We ran optB88-vdW//rev-vdW-DF2 on N2O adsorbed on the Ru(0001) surface precovered with 5.9 × 10^14 Cl atoms/cm² (1.02 nm² cell) (remark: the same calculation in rev-vdW-DF2 missed its lab check on clean surfaces; an adsorbed state may be short-lived) and found that its adsorption energy relative to that on the clean surface (positive = destabilized) is 0.44 eV.